Simulation summary

The (100) surface of Ba3SnP3 (space group P21/c) (ending in Ba over SnP) was studied in r2SCAN+rVV10, where its work function equals 2.9 eV.

The (001) surface of MnCo4Ga5 (space group P4/mmm) (ending in Mn over Ga) was studied in r²SCAN, where its work function equals 3.6 eV.

Within r²SCAN, the (10-11) Sc3IrGa3Si2 surface (space group P-62m, no. 189) (terminated by half a plane of Ga over Sc) is found to have a work function of 3.5 eV.

Within r²SCAN, the (10-10) Ir3Si2 surface (space group P-3m1, no. 164) (terminated by IrSi over IrSi) is found to have a work function of 5.0 eV.

Experimentally, SrRuO3 (Pnma) has a work function of 4.95 eV. the (01-12) SrRuO3 surface (space group R-3c, no. 167) (terminated by SrO over O) was studied in r²SCAN, where its work function equals 2.1 eV.

Within r²SCAN, the (20-1) YMn8Fe4 surface (space group Cm, no. 8) (terminated by YFe2 over 2 Mn, Mn and Mn) is found to have a work function of 3.5 eV.

Within r²SCAN, the (001) MgPtAu2O4 surface (space group P2/m, no. 10) (terminated by 2 O over MgPt) is found to have a work function of 7.8 eV.

Within r²SCAN, the (111) L21 ScNi2Ga surface (terminated by Ni over Ga) is found to have a work function of 4.4 eV.

Within r²SCAN, the (103) SrCo2Ge2 surface (space group I4/mmm, no. 139) (terminated by Co over Ge) is found to have a work function of 3.6 eV.

Within r²SCAN, the (0001) MnRhAs surface (space group P-62m, no. 189) (terminated by Rh3As2 over Mn3As) is found to have a work function of 5.0 eV.

The (101) surface of BaRh2GaGe (space group I4mm) (ending in Ge over Rh) was studied in r²SCAN, where its work function equals 4.3 eV.

Within r²SCAN, the (10-11) BaIr2Cu surface (space group R3m, no. 160) (terminated by half a plane of Cu over Ir) is found to have a work function of 4.2 eV.